Simulation summary

At the PBEsol ΔSCF on r²SCAN geometries level, the lithium–hydrogen complex (Li_Al–Hᵢ) in AlN (aluminum nitride) (charge -1, atom: N with 1 H at 1.02 Å and 3 Al at 1.89 Å, 1.0 Å from the defect) (remark: such values missed their lab check) shows a N 1s XPS chemical shift relative to the defect-free host of 0.52 eV.
According to PBEsol ΔSCF on HSE06 geometries, an N atom (bonded to 3 Si at 1.70 to 1.78 Å; 1.8 Å from the defect's centre; 3.7 Å into the amorphous Si3N4 from the interface at the N face (000-1) of Al0.25Ga0.75N) at a Si dangling bond (backed by three N) (charge 0; spin moment 1 μB; 5.1 Å into the amorphous Si3N4 from the interface at the N face (000-1) of Al0.25Ga0.75N) in a stack of Si3N4 on the polar faces of Al0.25Ga0.75N (remark: atoms' shifts narrowly missed their lab check; one small model of the interface; the mean of any spin-split line) has a N 1s core-level shift relative to the same atom in the defect-free structure of -0.06 eV.
At the r²SCAN ΔSCF level, an N atom (bonded to 1 B at 1.44 Å and 5 Ti at 2.12 to 2.43 Å; bonded to the added B; in the electrode's outer plane) at interstitial B (1.2 Å outside the electrode's outer plane) in a stack of metal-insulator-metal stack of monoclinic (010) ZrO₂ with (001) TiN electrodes and an additional oxygen dose of 5.5 × 10¹⁴ atoms/cm² (remark: atoms' shifts narrowly missed their lab check; one small model of the interface; includes a wider rearrangement of the stack) shows a N 1s core-level shift relative to the same atom in the defect-free structure of 0.85 eV.
At the RPBE ΔSCF on r²SCAN+rVV10 geometries level, an N atom (bonded to 2 H and C, and to Ta of the surface) of intact adsorbed aniline on uncovered (110) face of tantalum (coverage = 0.81/nm2) (remark: not checked against measurements) shows a core-level N 1s binding-energy shift (relative to N bonded to 2 H and C in gaseous aniline, after adding the adsorbate-free surface's work function) of 0.20 eV.